DFT results

With r²SCAN, we obtain for Ru2CoSi (space group F-43m) a net magnetization of 1.06 μB per atom. With HSE, we obtain for brucite-type H2FeO2 a net magnetization of 0.80 μB per atom. Calculations on orthorhombic SrV2O4 (space group Cmcm, No. 63) with GGA-PBEsol yield a net magnetization of 0.53 μB per atom. Calculations on C16H24I4CuN2 (space group C2) with optB86b-vdW+U yield a net magnetization of 0.02 μB per atom. With GGA-PBEsol, we obtain for monoclinic Na2ScTiSe4 (space group P2/m, No. 10) a net magnetization of 0.12 μB per atom. With GGA-PBEsol, we obtain for orthorhombic PuGe (space group Pnma, No. 62) a net magnetization of 2.91 μB per atom. Calculations on tetragonal HfTiCu3 (space group P4mm, No. 99) with r²SCAN yield a net magnetization of 0.06 μB per atom. Calculations on cubic Co4CuIn (space group F-43m, No. 216) (tetrahedral magnetic structure) with r²SCAN yield a net magnetization of 0.00 μB per atom.